* HfZrMoAu (space group F-43m): HSE B_0 163 GPa
* cubic Ge3Sn5 (space group #215): MN15-L mean density of states in a window of roughly ±0.2 eV centred on E_F 0.021 states/eV per atom
* tetragonal K2RbCsOI2 (space group #107): N12 average volume per atom 39.4 Å³/atom
* Ir2ZnAl (space group P4/mmm): HSE Debye temperature from elastic constants 410.4 K
* tetragonal indium aluminum arsenide In4AlAs5 (space group #119): WC (remark: doubtful: it includes the strain energy of another functional's geometry) formation energy -0.26 eV/atom
* tetragonal hafnium antimonide HfSb2 (space group #129), +4.5% shear strain between [110] and [001]: GGA-PBEsol lowest optical phonon frequency at Γ (imaginary shown as negative) 58.54 cm^-1
* Ge3SnO6 (space group R-3): MACE-MPA-0 (machine-learned potential) G_VRH 54.38 GPa, VRH Young's modulus 135.7 GPa, stiffness matrix element C11 201.2 GPa, stiffness matrix element C12 101.2 GPa, stiffness matrix element C13 22.63 GPa, stiffness matrix element C33 146.4 GPa
* tetragonal In3AgSb2Te2 (space group #115), +3% biaxial strain in the (001) plane, other dimensions held: GGA-PBEsol (remark: without LO-TO splitting) highest phonon wavenumber at q = 0 (without LO–TO splitting) 164 cm^-1